- In₂Ni₂La₆SbS₁₃ in No. 143: PBEsol+DMFT (remark: not the ground state) largest lasting moment of a d shell in the paramagnet 0.719 μB, largest instantaneous moment of a d shell 1.003 μB
- intermetallic CrNi₆Sn in No. 123: PBEsol+DMFT largest lasting moment of a d shell in the paramagnet 2.483 μB, largest instantaneous moment of a d shell 3.057 μB
- Ba2MoO4 in I4/mmm, (001) surface, 6.7 Å film: PBEsol+DMFT largest lasting moment of a d shell in the paramagnet 1.075 μB, largest instantaneous moment of a d shell 1.924 μB, mass enhancement of the quasiparticles 2.238
- molybdenum chloride (MoCl₄) in No. 12: PBEsol+DMFT largest lasting moment of a d shell in the paramagnet 0.651 μB, largest instantaneous moment of a d shell 1.773 μB, mass enhancement of the quasiparticles 1.514
- iridium copper oxide (Ir₂CuO₆) in No. 136, fluorine substituting for oxygen (site 1 of 2), 1 in 24: PBEsol+DMFT largest lasting moment of a d shell in the paramagnet 0.522 μB, largest instantaneous moment of a d shell 0.952 μB
- rutile VO₂ in No. 136: PBEsol+DMFT largest lasting moment of a d shell in the paramagnet 0.646 μB, largest instantaneous moment of a d shell 1.574 μB
- L21 GaNi₂Ta, (110) facet, 4.2 Å film: PBEsol+DMFT largest lasting moment of a d shell in the paramagnet 0.035 μB, largest instantaneous moment of a d shell 1.045 μB, mass enhancement of the quasiparticles 1.118
- intermetallic MnCo₃Al₄ in No. 123, (110) facet, 4.0 Å film: PBEsol+DMFT largest lasting moment of a d shell in the paramagnet 3.091 μB, largest instantaneous moment of a d shell 3.330 μB
- titanium manganese sulfide (TiMn₂S₆) in No. 164: PBEsol+DMFT largest lasting moment of a d shell in the paramagnet 2.996 μB, largest instantaneous moment of a d shell 3.255 μB
- enargite-type Cu₃PS₄, chromium substituting for copper (site 1 of 2), 8.33% Cr: PBEsol+DMFT largest lasting moment of a d shell in the paramagnet 4.677 μB, largest instantaneous moment of a d shell 4.713 μB
- CoHgC₄N₄Se₄ in No. 1, phosphorus substituting for nitrogen, 1 in 8: PBEsol+DMFT largest lasting moment of a d shell in the paramagnet 2.752 μB, largest instantaneous moment of a d shell 2.813 μB
- intermetallic MnAuZn₆ in No. 123, silver substituting for zinc (next to 4 Mn and 8 Zn), 16.7% Ag: PBEsol+DMFT largest lasting moment of a d shell in the paramagnet 3.137 μB, largest instantaneous moment of a d shell 3.320 μB
- RhCoNi2Ag2 in P1: PBEsol+DMFT largest lasting moment of a d shell in the paramagnet 1.537 μB, largest instantaneous moment of a d shell 1.852 μB, mass enhancement of the quasiparticles 3.812
- rocksalt ScS, manganese substituting for scandium, 1 in 16: PBEsol+DMFT largest lasting moment of a d shell in the paramagnet 3.964 μB, largest instantaneous moment of a d shell 4.026 μB
- Zr3PtNi2Zn3 in P-62m, (10-10) surface, 18.0 Å film: PBEsol+DMFT largest lasting moment of a d shell in the paramagnet 0.051 μB, largest instantaneous moment of a d shell 1.028 μB, mass enhancement of the quasiparticles 1.048
- Fe2Co2Ge, (0001) film, about 12 Å thick (on the ordered crystal's own axes): PBEsol+DMFT largest lasting moment of a d shell in the paramagnet 2.648 μB, largest instantaneous moment of a d shell 2.797 μB